First-principles data

* amorphous Si3N4 with 4.3 NH2 and 4.3 NH per nm², tricarbonyl(trimethylenemethane)ruthenium adsorbed on a full inhibitor layer of butyltrihydroxysilane (bound by Si(nBu)(OH)3 + NH2* → SiC4H11O3* + NH3; 3.4 per nm²), less one molecule per cell,, 1.16 nm² cell, gas at 10 Pa: transition-state theory on HSE06-D3(BJ)//r2SCAN+rVV10 (remark: not checked against measurements; one patch of a glass that a learned potential made; the reference layer relaxed to a lower form; the slab has a lower form; with estimated vibrations) log₁₀ of the equilibrium fractional surface coverage of the undissociated molecule at 250 °C, reactions excluded -7.7